Computed values

loss of one H atom from adsorbed CHNH₂ to the Al/Ni-terminated NiAl(110) surface, leaving CHNH* and H* | RPBE//rev-vdW-DF2 | E_a from the adsorbed reactant: 1.09 eV
loss of one H atom from adsorbed N(CH₃)₃ to the Al/Rh-terminated RhAl(110) surface, leaving CH₃N(CH₂)CH₃* and H* | r²SCAN+rVV10//rev-vdW-DF2 (remark: the same calculation in rev-vdW-DF2 missed its lab check) | E_a from the adsorbed reactant: 0.76 eV | E_TS relative to the gas-phase reactant: -0.37 eV
the reaction CCOH* → CCO* + H* on Ru(10-11) | optB88-vdW//rev-vdW-DF2 (remark: the same calculation in rev-vdW-DF2 missed its lab check) | E_a from the adsorbed reactant: 1.07 eV
cleavage of chlorine from surface-bound SiHCl₂, with SiHCl and Cl both staying adsorbed, on CoSi₂(111) terminated by silicon | r²SCAN+rVV10//rev-vdW-DF2 (remark: the same calculation in rev-vdW-DF2 missed its lab check) | E_a from the adsorbed reactant: 0.17 eV